According to DFT-HSE06, the (11-20) surface of RhCoPt2 in R-3m (6.7 Å film) has a N(E) within ~0.2 eV of E<sub>F</sub> of 0.333 states/eV per atom, a spin polarisation of the electronic states near the Fermi level of -27.56 % and a maximum site-projected spin moment of 2.402 μB.